At the r2SCAN+rVV10 level, substitutional S on one Se site with an adjacent Se vacancy on the opposite side of free-standing monolayer 2H-WSe2 (remark: not checked against measurements) shows a binding energy (positive = bound) for neutral defects of 0.08 eV.
According to r2SCAN+rVV10, Y on Mo's site beside a vacancy of Te in free-standing monolayer 2H-MoTe2 (remark: not checked against measurements) has a binding energy (positive = bound) for neutral defects of 0.80 eV.
At the r2SCAN+rVV10 level, Nb on Mo's site beside Cl on S's site in free-standing monolayer 2H-MoS2 (remark: not checked against measurements) shows a binding energy (positive = bound) for neutral defects of 1.75 eV.
According to HSE06 hybrid DFT, Cl on N's site beside Cl on N's site in free-standing monolayer h-BN (remark: not checked against measurements) has a binding energy (positive = bound) for neutral defects of 1.52 eV.